First-principles data

With ωB97M-V/SMD//B3LYP-D4 with 12 explicit outer waters, we obtain for [Ge(H2PO4)(H2O)2]+ in water (trigonal pyramidal, singlet, ligand bound by 1 phosphoryl O, protonated at phosphoryl O ×2; ligand, in any protonation state: phosphate) a total IAO charge on the outer water molecules of 0.46 e.